DFT results

## ordered Li2Ba0.5Sr0.5 [F-43m, no. 216]
r²SCAN results
net magnetic moment: 0.00 μB/atom

## NiVO3 [Pnma, no. 62]
r²SCAN+rVV10 results
net magnetic moment: 0.00 μB/atom

## CsLuS2 [R-3m]
r²SCAN results
net magnetic moment: 0.00 μB/atom

## Mg6RhO8 [Fm-3m, no. 225]
r²SCAN results
remark: the magnetic order is undecided
net magnetic moment: 0.00 μB/atom

## YNi2Sn2 [P21/m, no. 11]
GGA-PBE results
net magnetic moment: 0.00 μB/atom

## Zr3Al3C5 [P-6m2, no. 187]
r²SCAN results
net magnetic moment: 0.00 μB/atom

## (C2N2SCl2)2(Cl2) [P-1, no. 2]
r²SCAN+D4 results
net magnetic moment: 0.00 μB/atom

## Na3TiPt4 [I-43m, no. 217]
r²SCAN results
net magnetic moment: 0.00 μB/atom